At the r2SCAN+rVV10 level, CsCePo2 (R-3m) shows a n(Cs 5p) per atom summed over filled states of 6.0, an occupied Cs 5p band center relative to the valence band maximum of -9.14 eV, a n(Ce 5d) per atom summed over filled states of 1.7, an occupied Ce 5d band center relative to the valence band maximum of -2.17 eV, a n(Ce 4f) per atom summed over filled states of 1.2 and an occupied Ce 4f band center relative to the valence band maximum of -0.12 eV.
At the r2SCAN level, TiVIr2 (Amm2) shows a magnitude of the Ti spin magnetic moment with spin-orbit coupling of 0.24 Bohr magnetons and a magnitude of the V spin magnetic moment with spin-orbit coupling of 1.07 Bohr magnetons.
According to r2SCAN, ordered Sr1.25Ca0.75Si (No. 6) has an E above hull of 4 meV atom⁻¹, a cohesive energy of 3.35 eV per atom and a density of 2.99 g/cm^3.
At the r2SCAN level, PuAgAsO (P4/nmm) shows a magnitude of the Pu spin magnetic moment with spin-orbit coupling of 3.83 Bohr magnetons.
According to r2SCAN+rVV10, La2OSe2 (Cmc21) has a NN La–O separation of 2.36 Å and a NN La–Se separation of 2.98 Å.
According to r2SCAN, Sr2AgZn7 (P-4m2) has a n(Ag 4d) per atom summed over filled states of 9.9, a barycentre of the filled part of the Ag 4d band referenced to the Fermi energy of -5.15 eV, a n(Zn 3d) per atom summed over filled states of 10 and a barycentre of the filled part of the Zn 3d band referenced to the Fermi energy of -7.40 eV.
According to r2SCAN, ZnCu4Ti (No. 47) has a CIE 1976 lightness of 82, a redness (a*) of 0.00, a CIELAB b* of 10 and a metric chroma C*ab of 10.
At the r2SCAN level, CuBSeS (No. 24) shows a bulk elastic modulus of 109 GPa.
According to r2SCAN, NiCa2Si3 (No. 69) has a NN Ni–Si separation of 2.22 Å and a NN Ca–Si separation of 3.13 Å.
At the r2SCAN level, Bi2CaBa3O9 (No. 164) shows an electron density-of-states effective mass of 0.24 m_e, an effective density of states in the conduction band at 300 K of 3e+18 per cm³, a splitting between the lowest and second-lowest conduction bands of 4.19 eV, a hole eff. mass of 2.3 m_e, a DOS effective mass m*_DOS (holes) of 6.5 m_e and a valence band effective density of states Nv at 300 K of 4.1e+20 per cm³.
According to HSE06, SmPSe4 (P-1) (remark: 4f levels left out) has a calculated direct band gap of 2.05 eV.
According to r2SCAN, AlCo2YC (No. 63) has an average Bader volume per Y atom of 13.8 Å3, an average Bader volume per Co atom of 16.9 Å3, an average Bader volume per Al atom of 7.8 Å3 and an average Bader volume per C atom of 12.5 Å3.
At the r2SCAN+U level, Ba2Sr6Cu5Co3O24 (P2) shows an average partial charge on barium by Bader partitioning of 1.58 e, an average partial charge on strontium by Bader partitioning of 1.64 e, an average partial charge on copper by Bader partitioning of 1.42 e, an average partial charge on cobalt by Bader partitioning of 1.78 e and an average partial charge on oxygen by Bader partitioning of -1.06 e.
At the r2SCAN level, Rh4Ni (No. 87) shows a d ln μ/d ln V of the magnetic moment μ of 4.17 and a bulk modulus of elasticity of 258 GPa.
At the r2SCAN level, RhCaSr3 (No. 12) shows a reflectance dip wavelength of 520 nm and a reflectivity at the bottom of the spectral dip of 45 %.
According to r2SCAN, Bi2LaLi4 (No. 136) has a NN Li–Bi separation of 2.84 Å and a NN La–Bi separation of 3.43 Å.
At the r2SCAN level, La2Cu2O5 (C2/c) shows a bulk elastic modulus of 143 GPa.
At the r2SCAN level, VZnTeO6 (No. 15) shows a ⟨μ_spin(V)⟩ including induced moments of 1 Bohr magnetons.
At the r2SCAN+rVV10 level, InCuSe2 (No. 156) shows a solar-weighted absorptance of an optically thick sample of 71 %, a luminous transmittance of a 10 nm thick film of 46 %, a bandwidth of hyperbolic dispersion of 0.00 eV and an average interband ε₂ between 800 and 2500 nm of 2.7.
According to r2SCAN+rVV10, AgLuCsTe3 (No. 63) has an average interband ε₂ between 800 and 2500 nm of 6.5.
According to r2SCAN, YHfAs2 (R-3m) has a partial DOS of Y 4d states at EF per eV and Y atom of 0.39, a partial DOS of Hf 5d states at EF per eV and Hf atom of 0.83, a partial DOS of As 4s states at EF per eV and As atom of 0.007 and a partial DOS of As 4p states at EF per eV and As atom of 0.11.
According to HSE06, CrPdTeO6 (No. 102) has a calculated spin-resolved band gap (one channel) of 2.32 eV.
According to r2SCAN, CuNa2CsO2 (No. 58) has an electron density-of-states effective mass of 0.75 m_e, an effective density of states in the conduction band at 300 K of 1.6e+19 per cm³, a splitting between the lowest and second-lowest conduction bands of 1.20 eV, a hole eff. mass of 12 m_e, a DOS effective mass m*_DOS (holes) of 14 m_e and a valence band effective density of states Nv at 300 K of 1.4e+21 per cm³.
At the r2SCAN level, RaReF6 (R-3m) shows an ab-plane effective electron mass of 15 m_e and an electron effective mass along c of 16 m_e.